Within r²SCAN, SrZnOTe (P6₃mc) (at T = 300 K) is found to have a median mean free path (MFP) of heat-conducting phonons of 23 nm, a thermal-conductivity-weighted median phonon group velocity of 1.9 km/s and a median lifetime of heat-carrying phonons of 12 ps.